strontium iodide in Pca21 / r2SCAN+rVV10 / mass density: 4.53 g cm⁻³ / cohesive energy per atom: 3.55 eV per atom; vs measured: SrI2 (Pbca): density = 4.55 g/cm³, cohesive energy = 3.23 eV per atom (heats of formation)
Zr2VOs3 in P63/mmc / PBE / mass density: 13.27 g cm⁻³ / energy relative to competing phases: 6 meV/atom / cohesive energy per atom: 7.61 eV per atom / D(E_F): 0.94 per eV per atom
BaPtSb in P-6m2 / r2SCAN+rVV10 / mass density: 8.57 g cm⁻³ / energy relative to competing phases: -54 meV/atom / cohesive energy per atom: 4.79 eV per atom / D(E_F): 0.60 per eV per atom
Bi2Cu2O5Br in P4/mmm / r2SCAN+rVV10 / mass density: 7.61 g cm⁻³ / cohesive energy per atom: 3.86 eV per atom / D(E_F): 0.31 per eV per atom
ordered Zr0.5Ti0.5F3 in Fm-3m / r2SCAN+rVV10 / mass density: 3.06 g cm⁻³ / energy relative to competing phases: 67 meV/atom / cohesive energy per atom: 5.74 eV per atom
KAsTeO6 in Imma, no spin / r2SCAN+rVV10 / mass density: 4.86 g cm⁻³ / cohesive energy per atom: 4.06 eV per atom
MnUF6 in Fm-3m / r2SCAN+U / mass density: 4.27 g cm⁻³
Eu2SiO3S in C2/m / r2SCAN+rVV10 / mass density: 6.30 g cm⁻³ / energy relative to competing phases: 112 meV/atom / cohesive energy per atom: 5.95 eV per atom
NaWAsO6 in P312 / r²SCAN / mass density: 5.62 g cm⁻³ / energy relative to competing phases: 79 meV/atom / cohesive energy per atom: 5.08 eV per atom
IrP in P63/mmc, no spin / PBE / mass density: 12.36 g cm⁻³ / cohesive energy per atom: 5.71 eV per atom / D(E_F): 0.54 per eV per atom
K2NiF4-type K2FeF4 / r2SCAN+U / mass density: 3.11 g cm⁻³ / energy relative to competing phases: -5 meV/atom
CuCoO(PO4) in Imma / r2SCAN+U / mass density: 4.51 g cm⁻³ / energy relative to competing phases: 55 meV/atom / D(E_F): 0.35 per eV per atom
Th2IrI2 in R-3m / r2SCAN+rVV10 / mass density: 8.99 g cm⁻³ / energy relative to competing phases: -94 meV/atom / cohesive energy per atom: 5.93 eV per atom / D(E_F): 0.53 per eV per atom
LaNi4Si in Cmmm / r²SCAN / mass density: 7.87 g cm⁻³ / energy relative to competing phases: -19 meV/atom / cohesive energy per atom: 5.04 eV per atom / D(E_F): 0.64 per eV per atom
Li4Cr2H13 in C2/m / r²SCAN / mass density: 1.59 g cm⁻³ / energy relative to competing phases: 60 meV/atom / cohesive energy per atom: 2.47 eV per atom
MnBe2P2 in I-42d / r2SCAN+rVV10 / mass density: 3.17 g cm⁻³ / cohesive energy per atom: 4.05 eV per atom